{"compound": "lone gallium (Ga) atom on free-standing monolayer hexagonal BN with a single B vacancy whose 3 surrounding atoms are O-substituted", "system": "where it lands", "method": "r²SCAN+rVV10", "remark": "this method missed its lab check", "perpendicular distance from the mid-plane of the sheet [angstrom]": 2.35}